PBEsol run on chalcopyrite-type CuPN2, Te-for-Cu substitution, 1-in-8 replacement (remark: doubtful) finished: substitution energy E_sub = 5.91 eV
HSE06 run on B1 In1 N1 P1 (space group Cm, No. 8) finished: theoretical band gap = 0.00 eV
r2SCAN+rVV10 run on IrSn2 (space group Fm-3m) finished: average DOS within approximately ±0.4 eV of the Fermi level = 0.401 states/eV per atom
mBEEF run on Ba1 Bi2 Mg2(101) (space group I4/mmm, No. 139), film thickness 8.8 Å (remark: doubtful: it includes the strain energy of another functional's geometry) finished: surface energy σ = 0.46 J m⁻²
PBEsol run on Ga1 Rh7 (space group Fm-3m, No. 225), Sn-for-Ga substitution, 1-in-4 replacement finished: average DOS within approximately ±0.4 eV of the Fermi level = 1.051 states/eV per atom
PBEsol run on C2 N1 Ti6(101) (space group P42/mnm, No. 136), film thickness 8.7 Å finished: average DOS within approximately ±0.2 eV of the Fermi level = 0.752 states/eV per atom
HSE06 run on gallium (Ga), thin film exposing the (010) face, thickness t ≈ 12 Å finished: theoretical band gap = 0.00 eV
PBEsol run on Cu8 Ti1(100) (space group I4/mmm, No. 139), film thickness 7.7 Å finished: average DOS within approximately ±0.2 eV of the Fermi level = 0.613 states/eV per atom
r2SCAN+D3(BJ)-ATM run on ZrAg2In (space group P4mm) finished: average volume per atom = 19.4 Å3/atom
LDA run on CuAl7 (space group Fm-3m) (remark: doubtful: the k-mesh, or the interpolation on it, may be too coarse) finished: average DOS within approximately ±0.4 eV of the Fermi level = 0.344 states/eV per atom
r2SCAN run on Ru5Ir6Co (space group Immm), (001) surface, 11.3 Å film finished: theoretical band gap = 0.00 eV
HSE06 run on Fe11 Si1 (space group Cmmm, No. 65) finished: theoretical band gap = 0.00 eV
r2SCAN run on Cu3 Ru5 V1 (space group Imm2, No. 44) finished: average distance between Cu and its 12 nearest neighbours = 2.635 Å
HSE06 run on Ba2V3O9 (space group P21) finished: theoretical energy of the lowest unoccupied state relative to the highest occupied state = 2.888 eV, largest local magnetic moment (spin contribution) = 0.781 Bohr magnetons
SCAN+rVV10 run on Tl5Te2Br (space group I4/mcm), neutral Br vacancy, 32-atom cell, from the pure elements (remark: doubtful: it includes the strain energy of another functional's geometry) finished: defect formation enthalpy ΔH_f = 2.99 eV
r2SCAN+rVV10+SOC run on Ba8 Pd2 Pt3(110) (space group C2/m, No. 12), film thickness 15.3 Å (remark: doubtful: the differences between the cells may be largely numerical noise or rounding) finished: E_vac − E_F = 2.32 eV